[LAK ΔSCF on r2SCAN geometries] amorphous In-Ga-Zn oxide (In:Ga:Zn = 1:4:1), O atom (neighbours Ga at 1.85 Å (which has 4 O), Ga at 1.88 Å (4 O), Ga at 1.89 Å (4 O); 2.5 Å from the defect) at an O vacancy holding one H (charge +1; as H on metal; the missing O was bonded to 3 Ga; nearest metals Ga at 1.8 Å, Ga at 2.0 Å, Ga at 2.5 Å, Ga at 3.4 Å and In at 3.6 Å) (remark: not checked against measurements; a learned potential made the glass; without the cell's charged background, about 0.2 eV higher per unit of positive charge): ΔBE(O 1s) relative to the O mean in the defect-free film = 1.04 eV
[LAK ΔSCF on r2SCAN geometries] amorphous In-Ga-O with In:Ga = 1:2, O atom (of those within 4 Å) whose 1s level changes most at interstitial H (charge -1) (remark: not checked against measurements; a learned potential made the glass; without the cell's charged background, about 0.2 eV higher per unit of positive charge; some sites include a lasting rearrangement of the glass; most sites probably have a lower form): ΔE_B(O 1s) relative to the O average in the defect-free film (mean of 32 sites) = -0.34 eV, lowest O 1s core-level shift among 32 sites, relative to the mean O 1s binding energy of the defect-free film = -1.33 eV, highest O 1s core-level shift among 32 sites, relative to the mean O 1s binding energy of the defect-free film = 0.80 eV, mean O 1s binding energy of the 3 sites bound to 3 Ga minus that of all O atoms in the defect-free film = 0.20 eV, site-averaged oxygen 1s core-electron binding energy shift (ΔCEBE) for the 6 sites bonded to 2 indium and 1 gallium atoms, relative to the oxygen mean in the defect-free film = -0.55 eV, site-averaged oxygen 1s core-electron binding energy shift (ΔCEBE) for the 4 sites bonded to 2 indium and 2 gallium atoms, relative to the oxygen mean in the defect-free film = -0.25 eV
[r2SCAN ΔSCF on r2SCAN+rVV10 geometries] bare (110)-oriented tantalum surface, O atom (bonded to H and C, and to Ta of the surface) of intact adsorbed acetylacetone (enol), surface coverage 0.81 nm⁻² (remark: not checked against measurements): core-level O 1s binding-energy shift (relative to O bonded to H and C in gaseous Hacac, after adding the adsorbate-free surface's work function) = -0.17 eV, initial-state part of the O 1s shift (relative to O bonded to H and C in gaseous Hacac, after adding the adsorbate-free surface's work function) = 2.34 eV, final-state (screening) part of the O 1s shift (relative to O bonded to H and C in gaseous Hacac, after adding the adsorbate-free surface's work function) = -2.51 eV
[HSE06 ΔSCF on r2SCAN geometries] amorphous In-Ga-Zn oxide (In:Ga:Zn = 1:2:1), O atom (of a hydroxyl; neighbours Ga at 2.03 Å (which has 5 O), Zn at 2.04 Å (4 O), In at 2.16 Å (6 O); H at 0.994 Å; 0.99 Å from the defect) at interstitial H (charge +1; as a hydroxyl; nearest metals Zn at 2.4 Å, Ga at 2.5 Å, In at 2.7 Å, Zn at 2.8 Å and Zn at 2.9 Å) (remark: a learned potential made the glass; without the cell's charged background, about 0.2 eV higher per unit of positive charge): ΔBE(O 1s) relative to the O mean in the defect-free film = 1.78 eV
[HSE06 ΔSCF] bilayer of a-Al2O3 on top of a-InGa3Zn2O8, O atom (bonded to 3 Al at 1.76 to 2.09 Å; 2.2 Å from the defect's centre; 3.4 Å into the amorphous Al2O3 from the interface) at an O vacancy (charge 0; 1.2 Å into the amorphous Al2O3 from the interface) in a stack (remark: atoms' shifts narrowly missed their lab check; one small model of the interface; includes a wider rearrangement of the stack; atoms move off their sites): O 1s XPS peak shift toward higher binding energy from the average position inside the amorphous Al2O3 before the defect is introduced = -1.01 eV
[HSE06 ΔSCF on r2SCAN geometries] amorphous InGaZnO4 (cooled at 270 K/ps), O atom (of those within 4 Å) whose 1s level changes most at an O vacancy holding one H (charge -1; with two electrons trapped on metals) (remark: not checked against measurements; a learned potential made the glass; without the cell's charged background, about 0.2 eV higher per unit of positive charge; most sites may ionize in a larger cell; some sites aren't minima in HSE06; some sites include a lasting rearrangement of the glass; most sites are probably less stable than at charge +1): ΔE_B(O 1s) relative to the O average in the defect-free film (mean of 26 sites) = -0.31 eV, lowest O 1s core-level shift among 26 sites, relative to the mean O 1s binding energy of the defect-free film = -1.59 eV, highest O 1s core-level shift among 26 sites, relative to the mean O 1s binding energy of the defect-free film = 0.81 eV, site-averaged oxygen 1s core-electron binding energy shift (ΔCEBE) for the 3 sites bonded to 1 gallium and 2 zinc atoms, relative to the oxygen mean in the defect-free film = -0.03 eV, site-averaged oxygen 1s core-electron binding energy shift (ΔCEBE) for the 4 sites bonded to 1 indium and 2 gallium atoms, relative to the oxygen mean in the defect-free film = -0.03 eV
[HSE06 ΔSCF on r2SCAN geometries] B3 aluminum arsenide, O substituting for As next to O substituting for As, charge +2, atom: O with 3 Al at 1.89 to 1.93 Å, part of the defect (remark: such values missed their lab check; one k-point can split like atoms by about 0.3 eV): O 1s BE shift referenced to the oxygen-on-arsenic defect with charge +1 = 0.26 eV
[PBEsol ΔSCF on HSE06 geometries] amorphous ZrO2 on amorphous Al2O3, O atom (bonded to 3 Al at 1.77 to 1.83 Å; 1.9 Å from the defect's centre; 3.2 Å into the amorphous Al2O3 from the interface) at an O vacancy (charge +2; 4.2 Å into the amorphous Al2O3 from the interface) in a stack (remark: atoms' shifts narrowly missed their lab check; one small model of the interface; includes a wider rearrangement of the stack; includes this model's interface dipole): O 1s XPS peak shift toward higher binding energy from the average position inside the amorphous ZrO2 before the defect is introduced = 1.38 eV, initial-state O 1s CLS vs. the mean line of the defect-free a-ZrO2 interior = 0.10 eV, final-state contribution to the O 1s core-level shift relative to the mean line inside defect-free amorphous ZrO2 = 1.28 eV
[r2SCAN ΔSCF] am-In2O3, O atom (neighbours In at 2.13 Å (which has 5 O), In at 2.15 Å (6 O), In at 2.25 Å (5 O), In at 2.35 Å (6 O); 2.44 Å from the defect) at an O vacancy holding one H (charge +1; as H on metal; the missing O was bonded to 4 In; nearest metals In at 2.3 Å, In at 2.4 Å, In at 2.5 Å, In at 2.6 Å and In at 3.5 Å) (remark: not checked against measurements; a learned potential made the glass; without the cell's charged background, about 0.2 eV higher per unit of positive charge): ΔBE(O 1s) relative to the O mean in the defect-free film = -0.16 eV
[HSE06 ΔSCF on r2SCAN geometries] amorphous Ga-Zn-O with Ga:Zn = 1:1, O atom (neighbours Ga at 1.84 Å (which has 4 O), Ga at 1.90 Å (4 O), Ga at 1.91 Å (4 O); 2.87 Å from the defect) at an O vacancy holding one H (charge +1; as H on metal; the missing O was bonded to 1 Ga and 2 Zn; nearest metals Zn at 1.6 Å, Zn at 1.9 Å, Ga at 2.8 Å, Ga at 3.2 Å and Ga at 3.4 Å) (remark: not checked against measurements; a learned potential made the glass; includes a lasting rearrangement of the glass; without the cell's charged background, about 0.2 eV higher per unit of positive charge): ΔBE(O 1s) relative to the O mean in the defect-free film = 0.65 eV
[PBEsol ΔSCF on r2SCAN geometries] α-quartz GeO2 in P3121, Y on Ge's site, charge -1, atom: O with 1 Ge at 1.70 Å and 1 Y at 2.11 Å, 2.1 Å from the defect (remark: such values missed their lab check): O 1s core-electron binding energy shift (ΔCEBE) relative to the pristine lattice = -2.12 eV
[HSE06 ΔSCF on r2SCAN geometries] amorphous In-Ga-O with In:Ga = 1:5, O atom (neighbours Ga at 1.89 Å (which has 4 O), Ga at 1.93 Å (5 O), In at 2.25 Å (6 O), Ga at 2.26 Å (5 O)), defect-free, melt-quenched sample 6 (remark: not checked against measurements; a learned potential made the glass): ΔBE(O 1s) relative to the O mean in the defect-free film = 0.42 eV
[r2SCAN ΔSCF] amorphous Ga-Zn-O with Ga:Zn = 1:5, O atom (of a hydroxyl; neighbours Zn at 2.00 Å (which has 4 O), Zn at 2.01 Å (4 O), Zn at 2.04 Å (4 O); H at 0.975 Å; 0.98 Å from the defect) at interstitial H (charge -1; as a hydroxyl; nearest metals Zn at 2.2 Å, Zn at 2.4 Å, Zn at 2.4 Å, Zn at 2.4 Å and Zn at 2.8 Å) (remark: a learned potential made the glass; it may ionize in a larger cell; metals trap two of the electrons, and in HSE06 such forms are almost never as stable as charge +1; includes a lasting rearrangement of the glass; without the cell's charged background, about 0.2 eV higher per unit of positive charge): ΔBE(O 1s) relative to the O mean in the defect-free film = 1.76 eV
[HSE06 ΔSCF on r2SCAN geometries] hexagonal La2O3 in P-3m1, Hf on La's site next to Sr on La's site, charge -2, on the O site with 4 La at 2.37 to 2.45 Å, atom: O with 1 Hf at 2.16 Å, 3 La at 2.59 to 2.79 Å and 1 Sr at 2.88 Å, 2.2 Å from the defect (remark: such values missed their lab check): ΔE_B(O 1s) relative to the same site in the perfect lattice = 0.23 eV, O 1s BE shift referenced to the mean over O sites in the pristine host = -0.03 eV
[LAK ΔSCF on r2SCAN geometries] amorphous In-Ga-Zn oxide (In:Ga:Zn = 1:1:2), hydroxyl's O at interstitial H (charge -1; with two electrons trapped on metals) (remark: a learned potential made the glass; without the cell's charged background, about 0.2 eV higher per unit of positive charge; most sites may ionize in a larger cell; some sites aren't minima in HSE06; most sites include a lasting rearrangement of the glass; most sites are probably less stable than at charge +1): ΔE_B(O 1s) relative to the O average in the defect-free film (mean of 33 sites) = 1.15 eV, lowest O 1s core-level shift among 33 sites, relative to the mean O 1s binding energy of the defect-free film = 0.24 eV, highest O 1s core-level shift among 33 sites, relative to the mean O 1s binding energy of the defect-free film = 2.00 eV, site-averaged oxygen 1s core-electron binding energy shift (ΔCEBE) for the 3 sites bonded to 1 gallium and 1 zinc atoms, relative to the oxygen mean in the defect-free film = 1.01 eV, site-averaged oxygen 1s core-electron binding energy shift (ΔCEBE) for the 3 sites bonded to 2 indium and 1 gallium atoms, relative to the oxygen mean in the defect-free film = 1.30 eV
[LAK ΔSCF on r2SCAN geometries] amorphous In-Ga-Zn oxide (In:Ga:Zn = 2:1:3), O atom (of a hydroxyl; neighbours Zn at 2.05 Å (which has 5 O), Zn at 2.06 Å (5 O), In at 2.21 Å (6 O); H at 0.985 Å; 0.98 Å from the defect) at interstitial H (charge -1; as a hydroxyl; nearest metals In at 2.3 Å, In at 2.5 Å, Zn at 2.5 Å, Zn at 2.6 Å and Zn at 2.7 Å) (remark: a learned potential made the glass; metals trap two of the electrons, and in HSE06 such forms are almost never as stable as charge +1; without the cell's charged background, about 0.2 eV higher per unit of positive charge): ΔBE(O 1s) relative to the O mean in the defect-free film = 0.75 eV
[r2SCAN ΔSCF on HSE06 geometries] GeO2 layer on the (001) surface of germanium, O atom (bonded to 2 Ge at 1.74 to 1.76 Å with an angle of 151°; 3.0 Å from the defect's centre; 1.3 Å into the amorphous GeO2 from the interface) at an O vacancy (charge 0; 0.1 Å into the amorphous GeO2 from the interface) in a stack (remark: atoms' shifts narrowly missed their lab check; one small model of the interface): O 1s core-level shift relative to the same atom in the defect-free structure = -0.47 eV
[r2SCAN ΔSCF] amorphous In-Zn-O with In:Zn = 1:5, O atom (of a hydroxyl; neighbours Zn at 1.99 Å (which has 5 O), Zn at 2.03 Å (4 O), In at 2.57 Å (4 O); H at 0.994 Å; 0.99 Å from the defect) at interstitial H (charge -1; as a hydroxyl; nearest metals Zn at 2.4 Å, Zn at 2.4 Å, Zn at 2.7 Å, Zn at 2.7 Å and Zn at 3.0 Å) (remark: a learned potential made the glass; it may ionize in a larger cell; metals trap two of the electrons, and in HSE06 such forms are almost never as stable as charge +1; includes a lasting rearrangement of the glass; without the cell's charged background, about 0.2 eV higher per unit of positive charge): ΔBE(O 1s) relative to the O mean in the defect-free film = 0.69 eV
[PBEsol ΔSCF on r2SCAN+rVV10 geometries] clean c-TaN(100) with a distorted structure, O atom (bonded to C and Si, and to Ta of the surface; O-C 1.44 Å, O-Si 1.70 Å, O-surface Ta 2.23 Å) of intact adsorbed Si(OEt)4, surface coverage 0.65 nm⁻² (remark: not checked against measurements; the thin slab distorts; the surface is metastable, as it has a lower form; the slab is probably too thin, so it may be 0.4 eV off; the hole is probably overscreened in this small cell): core-level O 1s binding-energy shift (relative to O bonded to C and Si in gaseous Si(OEt)4, after adding the adsorbate-free surface's work function) = -0.27 eV
[HSE06 ΔSCF] Al2O3 (amorphous) on Ga2O3(-201) (β phase), O atom (bonded to 1 H at 1.03 Å and 3 Ga at 1.92 to 2.17 Å; bonded to the added H; 5.6 Å into the β-Ga2O3 from the interface) at an O vacancy with added 2 H (charge +4; 2.5 Å into the β-Ga2O3 from the interface) in a stack (remark: atoms' shifts narrowly missed their lab check; one small model of the interface; the glass has partly ordered; includes a wider rearrangement of the stack; atoms move off their sites; the passivant doesn't stay bonded at the defect): O 1s core-level shift relative to the same atom in the defect-free structure = 2.61 eV
[PBEsol ΔSCF on HSE06 geometries] amorphous HfO2 on amorphous InGaZn4O7, O atom (bonded to 1 H at 0.97 Å, 1 Zn at 1.96 Å and 1 Hf at 2.18 Å; bonded to the added H; 0.7 Å into the amorphous InGaZn4O7 from the interface) at an O vacancy with added 2 H (charge +4; 2.0 Å into the amorphous InGaZn4O7 from the interface) in a stack (remark: atoms' shifts narrowly missed their lab check; one small model of the interface; includes a wider rearrangement of the stack; the passivant doesn't stay bonded at the defect): O 1s XPS peak shift toward higher binding energy from the average position inside the amorphous InGaZn4O7 before the defect is introduced = 1.40 eV, initial-state O 1s CLS vs. the mean line of the defect-free a-InGaZn4O7 interior = 0.67 eV, final-state contribution to the O 1s core-level shift relative to the mean line inside defect-free amorphous InGaZn4O7 = 0.73 eV
[PBEsol ΔSCF on r2SCAN geometries] cubic yttrium(III) oxide, Si substituting for Y next to Hf substituting for Y, charge -2, on the Y site with 6 O at 2.25 to 2.33 Å and the Y site with 6 O at 2.28 Å, atom: O with 1 Hf at 1.95 Å and 2 Y at 2.19 to 2.34 Å, 2.0 Å from the defect (remark: such values missed their lab check): O 1s core-electron binding energy shift (ΔCEBE) relative to the pristine lattice = -1.09 eV
[r2SCAN ΔSCF on HSE06 geometries] bilayer of a-HfO2 on top of a-Al2O3, O atom (bonded to 2 Al at 1.85 to 2.04 Å and 1 Hf at 2.19 Å; 2.3 Å from the defect's centre; 1.2 Å into the amorphous Al2O3 from the interface) at an O vacancy (charge +2; 0.5 Å into the amorphous Al2O3 from the interface) in a stack (remark: atoms' shifts narrowly missed their lab check; one small model of the interface; includes a wider rearrangement of the stack): O 1s XPS peak shift toward higher binding energy from the average position inside the amorphous Al2O3 before the defect is introduced = 0.99 eV
[HSE06 ΔSCF on r2SCAN geometries] amorphous In-Zn-O with In:Zn = 1:2, O atom (neighbours Zn at 1.99 Å (which has 4 O), Zn at 2.09 Å (4 O), In at 2.10 Å (5 O), In at 2.25 Å (6 O); 1.68 Å from the defect) at an O vacancy (charge +2; the missing O was bonded to 2 In and 2 Zn; nearest metals Zn at 1.9 Å, In at 1.9 Å, Zn at 2.0 Å, In at 2.5 Å and Zn at 3.0 Å) (remark: not checked against measurements; a learned potential made the glass; without the cell's charged background, about 0.2 eV higher per unit of positive charge): ΔBE(O 1s) relative to the O mean in the defect-free film = 0.54 eV
[r2SCAN ΔSCF] amorphous In-Ga oxide (In:Ga = 2:1), O atom (of a hydroxyl; neighbours In at 2.19 Å (which has 6 O), In at 2.34 Å (6 O), In at 2.49 Å (6 O); H at 0.979 Å; 0.98 Å from the defect) at interstitial H (charge +1; as a hydroxyl; nearest metals In at 2.5 Å, In at 2.7 Å, In at 2.7 Å, In at 2.8 Å and In at 2.9 Å) (remark: a learned potential made the glass; without the cell's charged background, about 0.2 eV higher per unit of positive charge): ΔBE(O 1s) relative to the O mean in the defect-free film = 1.20 eV
[PBEsol ΔSCF on HSE06 geometries] SiO2 layer on the (001) surface of silicon, O atom (bonded to 2 Si at 1.62 Å with an angle of 131°; 3.7 Å from the defect's centre; 2.9 Å into the amorphous SiO2 from the interface) at a Si dangling bond (backed by three Si, a model of the Pb1 centre) with added F (charge 0; at the interface) in a stack (remark: atoms' shifts narrowly missed their lab check; one small model of the interface): O 1s core-level shift relative to the same atom in the defect-free structure = -0.08 eV, initial-state component of the O 1s CLS vs. the same atom in the defect-free cell = -0.11 eV, O 1s chemical shift due to final-state effects, relative to the same atom in the defect-free system = 0.03 eV
[HSE06 ΔSCF on r2SCAN geometries] amorphous In-Ga-Zn oxide (In:Ga:Zn = 2:1:2), O atom (neighbours Zn at 1.97 Å (which has 4 O), In at 2.05 Å (4 O), In at 2.17 Å (6 O), Zn at 2.44 Å (5 O); 2.22 Å from the defect) at an O vacancy (charge +2; the missing O was bonded to 2 In, 1 Ga and 1 Zn; nearest metals Zn at 2.0 Å, Ga at 2.5 Å, In at 2.6 Å, In at 2.7 Å and Ga at 2.8 Å) (remark: not checked against measurements; a learned potential made the glass; without the cell's charged background, about 0.2 eV higher per unit of positive charge): ΔBE(O 1s) relative to the O mean in the defect-free film = -0.02 eV
[HSE06 ΔSCF] bilayer of a-SiO2 on top of a-InGaZnO4, O atom (bonded to 1 H at 0.99 Å, 2 Zn at 2.00 to 2.09 Å and 1 In at 2.21 Å; bonded to the added H; 3.4 Å into the amorphous InGaZnO4 from the interface) at interstitial H (charge +1; 2.5 Å into the amorphous InGaZnO4 from the interface) in a stack (remark: atoms' shifts narrowly missed their lab check; one small model of the interface): O 1s core-level shift relative to the same atom in the defect-free structure = 1.63 eV
[r2SCAN ΔSCF on HSE06 geometries] bilayer of a-HfO2 on top of a-In3GaZn2O8, O atom (bonded to 3 In at 2.17 to 2.42 Å and 1 Hf at 2.21 Å; 5.0 Å from the defect's centre; 1.1 Å into the amorphous In3GaZn2O8 from the interface) at an O vacancy (charge 0; 0.1 Å into the amorphous HfO2 from the interface) in a stack (remark: atoms' shifts narrowly missed their lab check; one small model of the interface): O 1s core-level shift relative to the same atom in the defect-free structure = 0.03 eV
[r2SCAN ΔSCF] amorphous In-Zn-O with In:Zn = 5:1, O atom (of a hydroxyl; neighbours In at 2.28 Å (which has 6 O), In at 2.29 Å (6 O), In at 2.45 Å (6 O); H at 0.996 Å; 1.0 Å from the defect) at interstitial H (charge -1; as a hydroxyl; nearest metals In at 2.6 Å, In at 2.8 Å, In at 2.8 Å, In at 2.8 Å and In at 2.8 Å) (remark: a learned potential made the glass; it may ionize in a larger cell; metals trap two of the electrons, and in HSE06 such forms are almost never as stable as charge +1; includes a lasting rearrangement of the glass; without the cell's charged background, about 0.2 eV higher per unit of positive charge): ΔBE(O 1s) relative to the O mean in the defect-free film = 1.15 eV
[HSE06 ΔSCF on r2SCAN geometries] amorphous In-Ga-Zn-O (In:Ga:Zn = 1:3:6), O atom (of a hydroxyl; neighbours Zn at 2.03 Å (which has 5 O), Zn at 2.19 Å (4 O), In at 2.28 Å (6 O); H at 0.982 Å; 0.98 Å from the defect) at an O vacancy holding two H (charge +2; as one H on metal and a hydroxyl; the missing O was bonded to 2 Ga and 1 Zn; nearest metals Ga at 1.8 Å, Ga at 1.9 Å, Zn at 2.6 Å, Zn at 3.2 Å and Ga at 3.4 Å) (remark: a learned potential made the glass; without the cell's charged background, about 0.2 eV higher per unit of positive charge): ΔBE(O 1s) relative to the O mean in the defect-free film = 1.61 eV
[r2SCAN ΔSCF on r2SCAN+rVV10 geometries] amorphous Al2O3 surface with OH at an areal density of 7.2 nm⁻², O atom (bonded to C and Hf, and to Al of the surface) of intact adsorbed Hf(OEt)4, surface coverage 0.45 nm⁻² (remark: not checked against measurements; one small patch, and a learned potential made the glass; the surface is metastable, as it has a lower form; a bond of the surface opens): core-level O 1s binding-energy shift (relative to O bonded to C and Hf in gaseous Hf(OEt)4, a mean over 4 such atoms) = -0.44 eV, initial-state part of the O 1s shift (relative to O bonded to C and Hf in gaseous Hf(OEt)4, a mean over 4 such atoms) = 0.13 eV, final-state (screening) part of the O 1s shift (relative to O bonded to C and Hf in gaseous Hf(OEt)4, a mean over 4 such atoms) = -0.57 eV